Computed values

Crystal & Symmetry & System & Method & Remark & Formation energy relative to that of Co's most stable site (extreme Al-rich limit, where a native defect costs no energy) [eV] & Formation energy relative to that of Co's most stable site (extreme Ti-rich limit, where a native defect costs no energy) [eV] & Formation energy relative to that of Co's most stable site (chemical potentials midway between their two extremes) [eV] \\
\hline
Al3Ti & I4/mmm & Co on Al's site, the 4d Al site, D022 structure & DFT (PBEsol) & not checked against measurements; it's magnetic in only some functionals & 1.75 & 0.00 & 0.50 \\